## diamond-cubic Ge in Fd-3m, interstitial Li, at the measured lattice, charge +1, Td symmetry
HSE06 hybrid DFT results
average Li–Ge bond length (4 bonds of the defect Li, 64-site supercell, single k-point): 2.532 Å